Calculated properties

compound & case & theory & remark & result \\
\hline
bond scission of adsorbed Mo(CH2CHCHCH2)2 that gives Mo(CH2CHCHCH2)(CH2CHCCH2)* and H* on molybdenum (110) & - & harmonic transition-state theory on rev-vdW-DF2 & this method missed its lab check on barriers & 200 °C forward rate constant, log10(k/s⁻¹) 8.1; 300 °C forward rate constant, log10(k/s⁻¹) 9.0; 400 °C forward rate constant, log10(k/s⁻¹) 9.6; common logarithm of the rate constant of the back reaction in s⁻¹ per site, at 300 °C and unit coverages 5.7 \\
reaction AlH(N(CH3)2)2* → AlH(N(CH3)2)* + N(CH3)2* on Al/Cu-terminated θ-CuAl2(101) & - & harmonic transition-state theory on RPBE//rev-vdW-DF2 & - & 200 °C forward rate constant, log10(k/s⁻¹) 9.9; 300 °C forward rate constant, log10(k/s⁻¹) 10.7; 400 °C forward rate constant, log10(k/s⁻¹) 11.2; common logarithm of the rate constant of the back reaction in s⁻¹ per site, at 300 °C and unit coverages 9.8; log10 of the reactive sticking probability at 300 °C -1.9 \\
the reaction Ni(dmap)2* → Ni(CH3N(CH3)CH2C(CH3)O)(dmap)* + H* on Ni/Si-terminated NiSi(111) precovered with 3.9 I per nm² & 1.54 nm² cell, dmap: 1-dimethylamino-2-propoxide & harmonic transition-state theory on rev-vdW-DF2 & this method missed its lab check on clean surfaces' barriers; the saddle has no imaginary mode on a rigid slab; may be too fast, as any rise to the separated fragments isn't counted & 200 °C forward rate constant, log10(k/s⁻¹) -7.8; 300 °C forward rate constant, log10(k/s⁻¹) -4.1; 400 °C forward rate constant, log10(k/s⁻¹) -1.4 \\
reaction Rh(EtCp)(cod)* → Rh(cyclo[C(CHCH3)CHCHCHCH])(cod)* + H* on Rh(111) precovered with 10.2 H per nm² & 1.57 nm² cell, cod: 1,5-cyclooctadiene & harmonic transition-state theory on r2SCAN+rVV10//rev-vdW-DF2 & the same calculation in rev-vdW-DF2 missed its lab check on clean surfaces' barriers; the slab's lower magnetic state isn't used; may be too fast, as any rise to the separated fragments isn't counted & 200 °C forward rate constant, log10(k/s⁻¹) 11.2; 300 °C forward rate constant, log10(k/s⁻¹) 11.5; 400 °C forward rate constant, log10(k/s⁻¹) 11.7 \\
SiH2Cl2* scission to SiHCl2* + H* on Si-terminated PtSi (011) (axis convention b < a < c) precovered by 15.8 Si nm⁻² & 1.58 nm² of surface per periodic cell & harmonic transition-state theory on optB88-vdW//rev-vdW-DF2 & the same calculation in rev-vdW-DF2 missed its lab check on clean surfaces' barriers; the search may have missed a lower arrangement of the layer & 200 °C forward rate constant, log10(k/s⁻¹) 4.8; 300 °C forward rate constant, log10(k/s⁻¹) 5.9; 400 °C forward rate constant, log10(k/s⁻¹) 6.7; log10 of the reactive sticking probability at 300 °C -5.6 \\
reaction Al(C2H5)2(Cp)* → Al(C2H5)(Cp)* + C2H5* on Al-terminated Ni2Al3(10-11) & - & harmonic transition-state theory on optB88-vdW//rev-vdW-DF2 & the same calculation in rev-vdW-DF2 missed its lab check on barriers; an adsorbate's ring lies on the surface, and has nearly left its metal; no saddle was found on the path & 200 °C forward rate constant, log10(k/s⁻¹) 9.5; 300 °C forward rate constant, log10(k/s⁻¹) 10.1; 400 °C forward rate constant, log10(k/s⁻¹) 10.4; common logarithm of the rate constant of the back reaction in s⁻¹ per site, at 300 °C and unit coverages 5.9 \\
ZrF(ads) → Zr(ads) + F(ads) on Si-terminated ZrSi2(021) in the c < a < b axis setting & - & harmonic transition-state theory on rev-vdW-DF2 & this method missed its lab check on barriers & 200 °C forward rate constant, log10(k/s⁻¹) -5.7; 300 °C forward rate constant, log10(k/s⁻¹) -2.5; 400 °C forward rate constant, log10(k/s⁻¹) -0.4; common logarithm of the rate constant of the back reaction in s⁻¹ per site, at 300 °C and unit coverages 6.0 \\
WCl5* dissociation into WCl4* and Cl* on the Si-terminated (112) surface of tetragonal WSi2 with 7.2 preadsorbed H atoms per nm² & 1.24 nm² of surface per periodic cell & harmonic transition-state theory on rev-vdW-DF2 & this method missed its lab check on clean surfaces' barriers; the layer rearranges into a higher form than its reference, and a lower one may exist; the surface itself rearranges; may be too fast, as any rise to the separated fragments isn't counted & 200 °C forward rate constant, log10(k/s⁻¹) 6.5; 300 °C forward rate constant, log10(k/s⁻¹) 7.5; 400 °C forward rate constant, log10(k/s⁻¹) 8.2 \\
Co(CH2CHCH2)* → Co* + CH2CHCH2* on the Co/Si-terminated CoSi2(110) surface & - & harmonic transition-state theory on rev-vdW-DF2 & this method missed its lab check on barriers & 200 °C forward rate constant, log10(k/s⁻¹) 8.0; 300 °C forward rate constant, log10(k/s⁻¹) 8.9; 400 °C forward rate constant, log10(k/s⁻¹) 9.5; common logarithm of the rate constant of the back reaction in s⁻¹ per site, at 300 °C and unit coverages 5.5 \\
the reaction SiCl3OC(CH3)(CHC(CH3)(O))* → acac* + SiCl3* on Sc/Si-terminated ScSi(010) (axes c < a < b) & acac: acetylacetonate & harmonic transition-state theory on r2SCAN+rVV10//rev-vdW-DF2 & the same calculation in rev-vdW-DF2 missed its lab check on barriers; a lower, chelated state may have been missed; the path may rise further; it probably has a faster way to split; only an estimate, as no saddle converged & 200 °C forward rate constant, log10(k/s⁻¹) 11.4; 300 °C forward rate constant, log10(k/s⁻¹) 11.5; 400 °C forward rate constant, log10(k/s⁻¹) 11.6 \\
reaction Al(C2H5)2(Cp)* → Al(C2H5)(Cp)* + C2H5* on Al-terminated NiAl(100) & - & harmonic transition-state theory on optB88-vdW//rev-vdW-DF2 & the same calculation in rev-vdW-DF2 missed its lab check on barriers; an adsorbate's ring lies on the surface, and has nearly left its metal & 200 °C forward rate constant, log10(k/s⁻¹) 8.6; 300 °C forward rate constant, log10(k/s⁻¹) 9.3; 400 °C forward rate constant, log10(k/s⁻¹) 9.9; common logarithm of the rate constant of the back reaction in s⁻¹ per site, at 300 °C and unit coverages 5.3 \\
reaction Al(N(CH3)2)3* → Al(N(CH3)2)2* + N(CH3)2* on Al-terminated RuAl(100) precovered with 1.9 Me-amd per nm² & 1.61 nm² cell, Me-amd: N,N'-dimethylacetamidinate & harmonic transition-state theory on RPBE//rev-vdW-DF2 & may be too fast, as any rise to the separated fragments isn't counted; the reactant is unbound in this method, so this means little & 200 °C forward rate constant, log10(k/s⁻¹) 5.5; 300 °C forward rate constant, log10(k/s⁻¹) 6.8; 400 °C forward rate constant, log10(k/s⁻¹) 7.8 \\